{"formula": "Si diffusion along the Σ7 (321)[-111] symmetric tilt grain boundary in bcc Mo", "xc": "RPBE", "remark": "the same calculation in r2SCAN missed its lab check", "segregation energy from its most stable site in bulk Mo (negative if bound) [eV]": -0.91}